Calculated properties

| Formula | Case | Theory | Remark | Surface-normal component of the infrared intensity per cell [km/mol] |
|---|---|---|---|---|
| Ru(0001), with a quarter layer of O in hcp hollows (2×2) | band of the antisymmetric C-H stretch of CH3 bonded to N (the higher in wavenumber of 2 such; one mode per cell) at the reacting site after the step SiMe3(NMe2) → SiMe3* + NMe2*, cell area 1.0 nm² | rev-vdW-DF2 | not checked against measurements; the product may have lower forms | 1.9 |